Relaxed structures from a DFT study of the aqueous cleavage of the Si-O bond of Si(CH3)2(OH)-OSi(OH)3 (a cluster model of a low-k organosilicate) by H3PO4 with H3O⁺; 3 further explicit waters, its parts already together

They can include metastable forms and fragments. Learned potentials proposed many of the starting structures.

The reactants' complex (2 C, 22 H, 13 O, 1 P and 2 Si atoms, charge +1, singlet), relaxed in B3LYP-D4 in a continuum of water:
40
pbc="F F F"
C -0.233 2.36 2.509
Si 0.453 0.668 2.221
C 1.252 -0.102 3.704
O -0.815 -0.276 1.696
O 1.575 0.742 1.006
Si 2.395 0.024 -0.193
O 2.188 -1.585 -0.245
O 4.012 0.195 -0.007
O 1.899 0.709 -1.607
O -0.691 -2.888 -2.259
P -1.245 -3.003 -0.801
O -2.673 -2.379 -0.72
O -1.597 -4.533 -0.646
O -0.298 -2.475 0.225
O 0.023 -0.524 -3.073
O -1.596 1.271 -2.121
O 0.285 2.913 -1.357
O -2.688 0.158 -0.089
H 0.57 3.063 2.783
H -0.969 2.345 3.329
H -0.735 2.74 1.605
H 2.11 0.503 4.043
H 0.537 -0.183 4.539
H 1.62 -1.113 3.465
H 0.415 3.699 -1.913
H 1.277 -1.953 -0.118
H 4.406 1.072 -0.122
H 1.408 1.563 -1.536
H -0.614 -1.148 1.272
H -2.724 -1.396 -0.48
H -0.841 -5.142 -0.719
H -0.378 -1.971 -2.561
H 0.193 -0.488 -4.028
H 0.832 -0.158 -2.622
H -1.037 0.539 -2.555
H -2.058 0.865 -1.3
H -0.933 1.966 -1.799
H 0.222 3.243 -0.444
H -2.032 0.141 0.669
H -3.516 0.535 0.249

The products' complex (2 C, 22 H, 13 O, 1 P and 2 Si atoms, charge +1, singlet), relaxed in B3LYP-D4 in a continuum of water:
40
pbc="F F F"
C 1.99 -0.996 2.561
Si 0.631 -1.184 1.333
C 0.041 -2.898 1.007
O -0.607 -0.183 1.818
O -2.772 0.286 0.247
Si -2.609 0.192 -1.385
O -1.824 -1.206 -1.722
O -4.053 0.133 -2.144
O -1.741 1.425 -1.983
O 1.169 -0.592 -0.156
P 1.67 0.702 -0.875
O 2.002 0.264 -2.329
O 0.67 1.819 -0.796
O 3.007 1.158 -0.221
O 4.797 -0.672 0.059
O -0.373 2.396 1.468
O 0.318 -1.285 -3.429
O -2.914 2.88 1.142
H 2.877 -1.569 2.245
H 1.672 -1.368 3.548
H 2.28 0.061 2.664
H -0.782 -2.9 0.276
H 0.861 -3.517 0.609
H -0.319 -3.36 1.94
H 3.726 0.439 -0.105
H -2.159 -2.056 -1.4
H -4.718 0.817 -1.973
H -0.856 1.614 -1.582
H -0.483 -1.291 -2.852
H 5.481 -0.422 0.701
H -0.428 1.435 1.785
H 1.311 -0.346 -2.803
H 4.378 -1.463 0.439
H 0.054 2.296 0.54
H -3.165 3.536 0.47
H -1.444 -0.18 1.288
H 0.013 -0.961 -4.291
H -1.337 2.689 1.34
H -3.401 3.126 1.946
H -2.963 1.182 0.619

An intermediate (2 C, 22 H, 13 O, 1 P and 2 Si atoms, charge +1, singlet), relaxed in B3LYP-D4 in a continuum of water:
40
pbc="F F F"
C 2.685 0.573 -0.608
Si 1.063 0.54 -1.521
C 0.847 1.053 -3.29
O 1.566 -1.368 -2.128
O -0.263 -0.13 -0.787
Si -1.06 -1.068 0.246
O -2.21 -0.101 0.913
O -0.082 -1.673 1.426
O -1.715 -2.343 -0.51
O 0.544 2.253 -0.906
P -0.172 2.656 0.36
O -1.709 2.396 0.364
O -0.02 4.218 0.427
O 0.47 1.951 1.572
O -0.746 1.735 3.739
O -2.65 -0.238 3.535
O -0.699 -2.632 -3.029
O 2.116 -2.855 0.058
H 3.017 1.604 -0.424
H 3.47 0.038 -1.161
H 2.565 0.078 0.369
H -0.194 1.376 -3.449
H 1.087 0.258 -4.009
H 1.493 1.921 -3.499
H -3.535 -0.012 3.864
H -2.445 -0.202 1.876
H 0.287 -1.054 2.077
H -1.415 -2.521 -1.436
H -1.987 1.443 0.579
H -0.601 -3.534 -3.376
H -0.477 4.66 1.165
H -1.416 1.007 3.724
H -0.059 1.863 2.483
H -0.128 1.512 4.453
H -2.433 -1.093 3.942
H 1.832 -1.955 -1.367
H 0.806 -1.836 -2.554
H -1.199 -2.15 -3.708
H 1.968 -3.805 -0.069
H 1.399 -2.563 0.66

The reactants' complex (2 C, 22 H, 13 O, 1 P and 2 Si atoms, charge +1, singlet), relaxed in B3LYP-D4 in a continuum of water:
40
pbc="F F F"
C 2.603 0.728 -0.892
Si 1.177 0.053 -1.832
C 0.868 0.691 -3.525
O 1.562 -1.645 -2.01
O -0.222 0.035 -0.967
Si -1.084 -0.823 0.114
O -2.209 0.181 0.737
O -0.102 -1.412 1.301
O -1.783 -2.102 -0.599
O 0.288 3.457 -0.623
P -0.287 3.186 0.708
O -1.808 2.773 0.735
O -0.262 4.532 1.558
O 0.508 2.081 1.477
O -0.398 1.147 3.684
O -2.849 -0.107 3.291
O -0.43 -3.048 -2.861
O 2.11 -2.75 0.16
H 2.483 1.81 -0.745
H 3.537 0.551 -1.449
H 2.685 0.249 0.096
H 0.528 1.737 -3.473
H 0.09 0.097 -4.03
H 1.789 0.653 -4.128
H -3.629 0.377 3.606
H -2.528 0.029 1.671
H 0.243 -0.781 1.955
H -1.377 -2.49 -1.407
H -1.99 1.786 0.683
H -0.282 -4.007 -2.904
H -0.659 4.475 2.445
H -1.254 0.666 3.604
H 0.122 1.717 2.354
H 0.217 0.522 4.098
H -2.959 -1.016 3.615
H 1.859 -2.16 -1.124
H 0.851 -2.229 -2.454
H -0.809 -2.802 -3.722
H 2.031 -3.717 0.12
H 1.371 -2.442 0.733
